AlInN2(010) [wurtzite (10-10)] with a CaO(100) overlayer; r2SCAN+rVV10; work per unit area to separate the interface into two free surfaces: 1.10 J/m²; closest atomic contact across the interface: 2.23 Å; potential step due to the interface dipole: -1.93 eV
MoB(001) with a RuO2(100) overlayer, coincidence cell 2; r2SCAN+rVV10; work per unit area to separate the interface into two free surfaces: 3.03 J/m²; closest atomic contact across the interface: 1.39 Å; Φ(RuO2) − Φ(MoB): 1.10 eV
SnO2(110) with a NaCl(110) overlayer; r2SCAN+rVV10; work per unit area to separate the interface into two free surfaces: 0.737 J/m²; closest atomic contact across the interface: 2.39 Å; potential step due to the interface dipole: -1.25 eV
Ta3I7(001) with a SnO(001) overlayer; r2SCAN+rVV10; work per unit area to separate the interface into two free surfaces: 0.165 J/m²; closest atomic contact across the interface: 3.93 Å; potential step due to the interface dipole: -0.589 eV
Ca2SnO4(010) with a SnS2(0001) overlayer; r2SCAN+rVV10; work per unit area to separate the interface into two free surfaces: 0.485 J/m²; closest atomic contact across the interface: 2.90 Å; potential step due to the interface dipole: 1.08 eV
SrS(100) with a FeAl3Si2(001) overlayer; r2SCAN+rVV10 (remark: this method failed a lab check: work of separation); work per unit area to separate the interface into two free surfaces: 1.40 J/m²
Si(110) with a Ga2AsP(100) [zincblende (110)] overlayer; r2SCAN+rVV10; work per unit area to separate the interface into two free surfaces: 2.80 J/m²; closest atomic contact across the interface: 2.28 Å; potential step due to the interface dipole: -0.192 eV
P63/mmc Co(0001) on P-6m2 WN(0001); r2SCAN+rVV10; work per unit area to separate the interface into two free surfaces: 5.77 J/m²; closest atomic contact across the interface: 2.41 Å; Φ(Co) − Φ(WN): -0.201 eV